Simulation summary

crystal & space group & case & theory & remark & result \\
\hline
AbC/BcA-stacked PtSSe over PtS$_{2}$ (Se, Pt and S planes from the bottom up) & - & stacking listed bottom to top, anions in uppercase, layers strained to a common in-plane lattice constant & rev-vdW-DF2 with spin-orbit coupling & not checked against measurements & valence band edge relative to the vacuum level above the top surface (at 0.27 of the distance from Γ to M) -6.336 eV; share of the VBM partial charge density in layer 1 from the bottom 10 %; share of the VBM partial charge density in layer 2 from the bottom 90 %; conduction band edge position E$_{c}$ relative to the upper vacuum level, at 0.50 of the way from the zone center to M -5.421 eV; contribution of layer 1 from the bottom to the conduction band minimum 78 %; contribution of layer 2 from the bottom to the conduction band minimum 22 % \\
diamond (carbon) & - & substitutional germanium neighboring substitutional magnesium, charge -1, spin 1/2, about Cs symmetry, nucleus: C with 2 C at 1.44 Å, 1 Mg at 1.81 Å and 1 Ge at 2.01 Å, with the most spin & HSE06 & - & smallest-magnitude principal value of the ¹³C hyperfine tensor 96.7 MHz; intermediate-magnitude principal value of the ¹³C hyperfine tensor 98.6 MHz; ¹³C hyperfine principal value A$_{zz}$ (largest in magnitude) 243 MHz; core-polarization contribution to the ¹³C isotropic hyperfine coupling constant -56.5 MHz \\
W(CO)6 adsorbed on amorphous Al2O3 with 7.2 F per nm² & - & coverage 0.90 per nm², intact & RPBE-D3//r2SCAN+rVV10 & not checked against measurements; one small patch, and a learned potential made the glass; the surface is metastable, as it has a lower form & binding energy to the surface (negative if bound) -0.73 eV \\
H(ads) on Ru(10$\bar{1}$5) predosed with Si to 17.7 atoms per nm² & - & simulation cell of 1.35 nm² in the surface plane & optB88-vdW//rev-vdW-DF2 & the same calculation in rev-vdW-DF2 missed its lab check on clean surfaces; the surface itself rearranges; the layer rearranges into a lower form than its reference; the layer is metastable & formation energy referenced to gas-phase H$_{2}$ -0.77 eV; adsorption energy difference from the bare surface (positive if weaker) -0.17 eV \\
reaction Ru(C6H6)(chd)(g) + Al(CH3)3(g) → RuAl(s) + 37/18 C6H6(g) + 8/3 CH4(g) & - & chd: 1,3-cyclohexadiene & CCSD(T) with measured sublimation enthalpies and rev-vdW-DF2's formation energy of the solid & - & change in enthalpy on reaction, ΔH, at 298 K -3.52 eV \\
SiC (4H polytype, (0001) surface, each top Si singly H-terminated) & - & etch step (*C)SiF3 + HF(g) + H2O(g) → *CH + H2O(g) + SiF4(g) (HF breaking the last Si-C back bond, with H2O as the proton's relay; once the site has reacted with 2 HF), periodic slab with a lateral area of 0.98 nm² & rev-vdW-DF2//r2SCAN+rVV10 & not checked against measurements; on the hexagonally stacked one of this polytype's two terraces & combined adsorption energy E$_{ads}$ of both molecules in the pre-reaction complex (negative if favourable) -0.69 eV \\
inward H transport at the tetragonal MoSi$_{2}$(110) surface terminated by both Mo and Si & - & hydrogen at 1.9 atoms per nm², moving from its lowest energy minimum at depths up to 2.15 Å to its lowest at depths of 2.15 to 4.3 Å & r2SCAN+rVV10 on rescaled rev-vdW-DF2 geometries & not checked against measurements & overall barrier height excluding zero-point energy 0.60 eV \\
amorphous Ga-Zn mixed oxide with a molar Ga-to-Zn ratio of 1:5 & - & O atom (of a hydroxyl; neighbours Zn at 1.97 Å (which has 4 O), Zn at 2.04 Å (4 O), Zn at 2.12 Å (5 O); H at 0.987 Å; 0.99 Å from the defect) at interstitial H (charge +1; as a hydroxyl; nearest metals Zn at 2.4 Å, Zn at 2.4 Å, Zn at 2.5 Å, Zn at 2.5 Å and Zn at 2.7 Å) & r²SCAN & not checked against measurements; a learned potential made the glass; without the cell's charged background, about 0.2 eV higher per unit of positive charge; with the core hole its sign may differ & initial-state O 1s core-level shift (CLS) from the mean O binding energy in the defect-free film 0.60 eV; initial-state O 1s core-level binding energy shift relative to the same atom in the defect-free structure 1.10 eV \\
amorphous In-Zn mixed oxide with a molar In-to-Zn ratio of 1:1 & - & Zn atom (neighbours O at 1.95, 1.96, 2.05 and 2.18 Å; H at 1.83 Å; nearest metal Zn at 2.76 Å; 1.83 Å from the defect) at an O vacancy with one H 4.6 Å away (charge -1; as H on metal; the missing O was bonded to 3 In and 1 Zn; the metals nearest to the vacant site are In at 1.7 Å, In at 2.3 Å, In at 2.5 Å, In at 2.5 Å and Zn at 3.5 Å) & LAK ΔSCF on r2SCAN geometries & not checked against measurements; a learned potential made the glass; it may ionize in a larger cell; metals trap two of the electrons, and in HSE06 such forms are almost never as stable as charge +1; without the cell's charged background, about 0.2 eV higher per unit of positive charge & Zn 2p binding energy relative to the average for zinc in the defect-free film -0.25 eV \\
hydrogen-passivated Si$_{0.5}$Ge$_{0.5}$(100)-2×1 surface with a single H bonded to every dimer atom & - & etch step (*Ge)SiH3 + *Ge-H → *Ge + *Ge + SiH4(g) (SiH4 leaving, with a neighbour's H; once the site has reacted with 2 H2), reaction site: Si, initial bonds to H: 1.48, 1.48 and 1.49 Å, to Ge: 2.39 Å, bond broken: 2.39 Å, cell area: 1.22 nm² & r2SCAN+rVV10 & one random arrangement of the alloy & Si-H distance at the transition state (a bond that the reaction forms) 1.53 Å; scissile Ge–H bond length in the transition structure 1.93 Å; scissile Si–Ge bond length in the transition structure 3.21 Å \\
bare Rh(111) facet & - & reaction WF5* → WF4* + F* (further dissociation; following WF6 → WF5* + F*; the grafted W is bonded to three Rh of the surface), 0.99 nm² slab cell & transition-state theory on RPBE//r2SCAN+rVV10 & not checked against measurements; its electronic state is in doubt; r2SCAN+rVV10's magnetism here may be an artefact & common logarithm of the reaction rate constant over the barrier (s⁻¹) at T = 100 °C 5.8; common logarithm of the reaction rate constant over the barrier (s⁻¹) at T = 200 °C 7.3; common logarithm of the reaction rate constant over the barrier (s⁻¹) at T = 300 °C 8.2; common logarithm of the reaction rate constant over the barrier (s⁻¹) at T = 400 °C 8.9 \\
amorphous In-Ga-Zn-O (In:Ga:Zn = 1:3:6) & - & Ga atom (bonded to 4 O; 3.42 Å from the defect) at an O vacancy (charge +2; the missing O was bonded to 1 In, 1 Ga and 2 Zn; nearest metals Ga at 2.2 Å, Zn at 2.2 Å, Zn at 2.3 Å, In at 2.5 Å and Zn at 2.9 Å) & r²SCAN & such values missed their lab check; a learned potential made the glass & nuclear quadrupole coupling constant C_Q of ⁷¹Ga 10.4 MHz; asymmetry parameter η of the electric field gradient tensor 0.57 \\
BaF$_{2}$ (111) & - & ligand transfer F* + BCl3 → Cl* + BFCl2, which hands Cl to a top Ba atom (originally bonded to 7 F), lateral cell area of 1.48 nm² & r2SCAN+rVV10 & the saddle may be that of another motion & q$_{Bader}$(F, reacting atom) at the TS -0.87 e; q$_{Bader}$(B, reacting atom) at the TS 2.25 e; q$_{Bader}$(Cl, reacting atom) at the TS -0.78 e \\
formation of Co(C$_{2}$H$_{5}$)Cl$_{2}$I from CoCl$_{2}$ and CH$_{3}$CH$_{2}$I by gas-phase oxidative addition & - & - & ωB97X-D3(BJ) & - & atomic charge of Co in the first reactant from Hirshfeld population analysis 0.44 e; bond distance d(C–I) (reactant 2, reacting bond) 2.13 Å; Mayer bond order of the reacting C-I bond in the second reactant 1.03; Hirshfeld atomic charge of C at the reaction center in reactant 2 -0.08 e \\
O/H-Ge(110) (one H atop every surface Ge, 17.7 O per nm²) & - & lateral cell area of 1.36 nm² & r2SCAN+rVV10 & a rebuilt layer, which a real surface needn't reach; from a provisional projection & average O–Ge ICOHP of added O bonded to 3 Ge -5.00 eV; mean BO(O–Ge) by ICOBI, added O bonded to 3 Ge 0.51 \\
α-quartz silicon(IV) oxide & - & substitutional phosphorus on the silicon site neighboring substitutional sulfur on the oxygen site, ground-state configuration in each charge state & DD-r2SCAN & not checked against measurements & relaxation volume of the defect with charge -1, electron chemical potential at the VBM 38.8 Å3; defect relaxation volume in charge state -1 at E$_{F}$ = E$_{CBM}$ 18.1 Å3; formation energy shift per percent of tensile biaxial (001) strain, q = -1, at E$_{F}$ = E$_{V}$ -138 meV/%; lowest slope of formation energy vs. tensile strain among defect orientations, uniaxial stress along [100], charge -1, Fermi level at the valence band maximum -79 meV/%; max. dE_f/dε over orientations (uniaxial stress ∥ [100], tensile ε > 0, q = -1, E$_{F}$ = E$_{VBM}$) -49 meV/% \\
zinc-blende GaAs & F-43m & Pd on Ga's site, charge 0, spin 3/2, about Td symmetry, nucleus: Ga with 4 As at 2.45 to 2.46 Å, 3.99 Å from the atom with the most spin, mean of 12 alike & DD-PBE0 on HSE06 geometries & the ground state is unsure; the isotropic part lacks core polarization & A$_{iso}$(⁶⁹Ga) 10.8 MHz; axial hyperfine coupling constant b of ⁶⁹Ga (with A∥ = a + 2b) 1.97 MHz \\
excess Ge atom in non-crystalline Ti$_{38}$B$_{25}$N$_{37}$ & - & relaxed from the largest voids, site-averaged & r²SCAN & not checked against measurements; a learned potential made the glass & formation energy in the Ge-rich limit (bulk Ge reference) 1.98 eV \\
H interstitial in 1:1:1 (In:Sn:Zn) amorphous In-Sn-Zn oxide & - & charge state -1, H bonded to In (1.77 Å) and Sn (1.89 Å), closest O 2.38 Å away from H & r²SCAN & a learned potential made the glass; this method's wavenumbers just missed their lab check & highest harmonic vibrational frequency of H 1835 cm-1; Bader charge of H -0.43 e \\
wurtzite aluminium nitride & - & substitutional beryllium on the aluminum site neighboring substitutional calcium on the aluminum site, charge -1, spin 1/2, about C1 symmetry, nucleus: Al with 4 N at 1.85 to 1.92 Å, 1.92 Å from the atom with the most spin & PBEsol on HSE06 geometries & the isotropic part lacks core polarization & ²⁷Al Fermi contact coupling A$_{iso}$ -17.4 MHz; ²⁷Al anisotropic hyperfine constant b (A∥ = a + 2b) 0.74 MHz \\
Nb_n cluster (n = 6) on a clean wurtzite ZnO(10$\bar{1}$0) slab & - & lowest-energy isomer identified, without surface reaction & PBEsol & the same calculation in r2SCAN+rVV10 missed its lab check; a larger cell may hold a lower, longer shape; rests on an intact structure that is metastable against reacting with the surface & energy per atom to break the cluster up completely into isolated adatoms on the surface 2.04 eV; energy cost of splitting off one atom as an isolated adatom 2.98 eV; formation energy per atom with respect to bulk metal 1.74 eV; fragmentation energy, N → 3 + 3 atoms, both fragments adsorbed 1.44 eV \\
Al7BN8 & Cm & Mn on B's site, an ordered alloy & HSE06 & - & minimum Mn–N interatomic distance in charge state +2 1.80 Å; off-center distance of the Mn dopant, charge state +2 0.09 Å; minimum Mn–N interatomic distance in charge state +1 1.88 Å; off-center distance of the Mn dopant, charge state +1 0.13 Å; minimum Mn–N interatomic distance in charge state 0 1.92 Å; off-center distance of the Mn dopant, charge state 0 0.12 Å \\
boron monoarsenide (BAs) & F$\bar{4}$3m & Fe substituting for B at the As core of a 90° Shockley partial, Burgers vector 1/6⟨112⟩, line along ⟨110⟩, glide plane (111), core structure: glide set, with the double-period reconstruction, one defect per 13.5 Å of line & r²SCAN & this method missed its lab check in Si; the core shifts or is rebuilt, so it depends on the defects' spacing; the clean dislocation would itself be charged; includes the potential of a charged line, which depends on the cell; an electronic state is unsure & dislocation binding energy (positive = attractive), E$_{F}$ at 46% of the gap above the VBM, charge -2 at the core and -1 in the bulk 3.17 eV \\
Al$_{2}$SiO$_{5}$ in the amorphous state & - & reaction Al-O + HBr → Al-Br + H-O of one molecule with one Al-O bond, bond selected as typical, Al–O distance 1.75 Å, first shell of 4 O for the attacked Al and 3 Al for the leaving O, Al–O–Al angles involving the bond 93°, 146° & r2SCAN+rVV10 & this method missed its lab check on reaction energies; a learned potential made the glass; other bonds change too; the search is unsure in glasses with a metal; the molecule splits at another bond first & net reaction energy E$_{rxn}$ (reference: molecule in vacuum and empty glass matrix, negative values favorable) 1.09 eV \\
HfAl$_{2}$O$_{5}$ in the amorphous state & - & reaction Hf-O + H2 → Hf-H + H-O of one molecule with one Hf-O bond, at one 2.07 Å bond picked for a low product, with the attacked Hf bonded to 7 O, and the leaving O to 2 Al and 1 Hf at angles of 103° and 104° to the bond, at the transition state & r2SCAN+rVV10 & a learned potential made the glass; the attacked bond doesn't fully break; a higher saddle may lie on the way & net atomic charge on the attacked Hf (Bader) 2.50 e; net Bader charge on the departing O -1.48 e; net Bader charge on the reacting molecule's attacking H -0.51 e; Bader charge on the transferred H atom 0.62 e \\
single Ti adatom on Ti(0001) with the in-plane lattice expanded by 1.5% in both directions & - & - & r2SCAN+rVV10 & this method missed its lab check on metal adatoms & E$_{ad}$, free-atom reference (negative for exothermic adsorption) -4.088 eV \\
product complex of the gas-phase protolysis Mo(CH2CHCH2)Cp(CO)2 + HBr → MoCpBr(CO)2 + CH3CHCH2 & - & 2S+1 = 1 & PW6B95-D3(BJ)//ωB97X-D3(BJ) & not checked against measurements & enthalpy relative to the separated reactants at 298 K -86.3 kJ mol⁻¹ \\
Ba-substituted polar orthorhombic Hf$_{0.25}$Zr$_{0.75}$O$_{2}$ with Ba on 3.12% of cation sites and 1.56% of the O sites vacant to compensate it & - & at zero stress, single quasirandom Zr$_{24}$Hf$_{7}$BaO$_{63}$ supercell without domain walls, tensor axes: 1 long axis, 3 along P (P = 0 in fluorite) & HSE06 & not checked against measurements & elastic stiffness coefficient c44 (Voigt notation) 88 GPa; elastic stiffness coefficient c55 (Voigt notation) 77 GPa; elastic stiffness coefficient c66 (Voigt notation) 111 GPa \\
vanadium disilicide (VSi$_{2}$) & P6$_{2}$22 & F bound to the V vacancy, F coordinated by 3 Si, vacancy formation energy included, F referenced to F$_{2}$ gas and removed V to elemental V & RPBE on rescaled r2SCAN geometries & not checked against measurements & heat of solution without zero-point correction 2.16 eV; solution energy including r2SCAN zero-point energy 2.18 eV \\
single Pt adatom at a triangular-microfacet step edge (B step) on the (111) face of Ir & - & - & RPBE & the same calculation in r2SCAN+rVV10 missed its lab check on metal adatoms & E$_{ads}$ at the step foot (vs. free atom, negative = bound) -4.959 eV \\
Si(100)-(2×1), with one Cl on each dimer atom & - & etch step (*Si)2(*SiCl)SiCl + HCl(g) → (*Si)2SiCl2 + *SiHCl (HCl breaking the Si-Si dimer bond; doped with As; As in place of a subsurface Si, two bonds from the site), 1.18 nm² cell & transition-state theory on r2SCAN+rVV10 & this method missed its lab check on barriers; a lower path may exist; a state is metallic, and so sensitive to the k-mesh; for very heavy doping, and the dopant's effect is uncertain by about 0.1 eV & log10(r/s⁻¹) for barrier crossing per vacant site from the gas at 1 Torr and 25 °C -22.9; log10(r/s⁻¹) for barrier crossing per vacant site from the gas at 1 Torr and 250 °C -11.9; log10(r/s⁻¹) for barrier crossing per vacant site from the gas at 1 Torr and 600 °C -5.9; log₁₀ of the surface reaction rate constant k (s⁻¹) from the adsorbed state at 25 °C -17.0; log₁₀ of the surface reaction rate constant k (s⁻¹) from the adsorbed state at 250 °C -5.2 \\
bare a-InGaZnO$_{4}$ surface & - & F atom (bonded to 2 Zn of the surface) of reacted ClF3 (split into ClF2 (on In and O) and F (on Zn)), adsorbed at a surface density of 0.86 × 10¹⁴ per cm² & r2SCAN ΔSCF on r2SCAN+rVV10 geometries & not checked against measurements; one small patch, and a learned potential made the glass; other products may be lower & F 1s chemical shift referenced to gas-phase ClF$_{3}$, mean of 3 F bonded to Cl -3.35 eV; ΔE$_{IS}$(F 1s) relative to F bonded to Cl in gaseous ClF$_{3}$, averaged over 3 such F atoms -2.16 eV; final-state relaxation contribution to the F 1s core-level binding-energy shift vs. gaseous ClF$_{3}$ (F bonded to Cl, mean over 3 such atoms) -1.19 eV \\